Calculated properties

crystal; system; theory; remark; result
slab model of the tetragonal ZrO2 (101) surface (P42/nmc, free-standing, 5 cation layers); orientation given for a 3.6 × 3.6 × 5.2 Å bulk cell, 1 × 2 nitrogen atoms replacing 1 × 3 oxygen atoms per 45 Å² cell on each face; PBEsol on r²SCAN+rVV10 geometries; "not checked against measurements; it may have no barrier to the lower form; only metastable"; "surface energy per unit area (mean of both faces, relative to the crystal and free NH3 and H2O at 0 K) 2.73 J/m^2; E − E_ref (ref.: bulk monoclinic P21/c with isolated NH3 and H2O at 0 K) 852.0 meV per cation; net energy cost per swap of 3 O in the bare film for 2 N, supplied by NH3 with loss of H2O (negative if downhill) 4.353 eV; magnitude of the vacuum-level offset between the two faces 0.33 eV"
slab model of the tetragonal HfO2 (112) surface (P42/nmc, free-standing, 8 cation layers); indices based on a 3.6 × 3.6 × 5.2 Å unit cell, -3% in-plane biaxial strain, no adsorbates; r²SCAN on r²SCAN+rVV10 geometries; "not checked against measurements; it may have no barrier to the lower form; only metastable"; "surface energy per unit area (mean of both faces, relative to the equally strained crystal) 1.68 J/m^2; energy above the unstrained bulk P21/c phase 667.7 meV per cation; magnitude of the vacuum-level offset between the two faces 0.00 eV"
unsupported (001) nanosheet comprising 6 cationic layers of orthorhombic Pbcn-Hf0.5Zr0.5O2; indices defined for lattice constants 5.0, 5.7, 5.2 Å, hafnium and zirconium occupying alternate planes, double-sided adsorption with 1 H2O per side in a 28 Å² cell; LDA on r²SCAN+rVV10 geometries; the same calculation in r2SCAN+rVV10 missed its lab check; "surface energy per unit area (mean of both faces, relative to the crystal and free H2O at 0 K) 0.61 J/m^2; adsorption energy per H2O relative to the bare film (negative if favorable) -2.088 eV"